Simulation summary

Mg5CdO6 (space group C2/m), (100) surface, 13.9 Å film; MACE-MPA-0 (machine-learned potential); surface energy 2.06 J/m^2
ZrTiC2(110) surface (space group P4/mmm), thickness t = 20.5 Å; DFT-PBE; density of states within about 0.2 eV of the Fermi energy 0.142 states/eV per atom
CuPt-ordered Ga2AsSb(11-20) surface (space group R3m), thickness t = 8.5 Å; DFT-PBE; surface energy 0.44 J/m^2
CdI2-type ferrous bromide, ultrathin sheet, thickness of 2 layers; r²SCAN+rVV10; calculated E_gap 0.00 eV
Mg4K4SbAs3 (space group I4mm); DFT-PBEsol; E_f -0.65 eV atom⁻¹
WC-type tantalum mononitride(11-20) surface, thickness t = 10.2 Å; rev-vdW-DF2; density of states within about 0.2 eV of the Fermi energy 0.419 states/eV per atom
YLa(10-10) surface (space group R-3m), thickness t = 4.2 Å; DFT-PBE; electron work function 2.97 eV
zinc blende SnGe(110) surface, H-terminated 4.3 Å slab; DFT-PBE; EA 3.45 eV
1T-PtSe2 (space group P-3m1), sheet, 3 layers; DFT-r2SCAN; EA 4.79 eV
MoSeTe (space group P-3m1), ultrathin sheet, 1 monolayer; DFT (LDA) (remark: doubtful: it includes the strain energy of another functional's geometry); E_f -0.44 eV atom⁻¹
Fe, (110) film, about 11 Å thick; DFT-r2SCAN (remark: doubtful); electron work function 4.46 eV
NbCu3Se2S2 (space group Cmm2), neutral missing Cu atom (site 2 of 2), periodic cell with 32 atoms; DFT-PBEsol; mean outward displacement of first-shell atoms from the defect site 0.016 Å; maximum host-atom displacement Δr_max 0.086 Å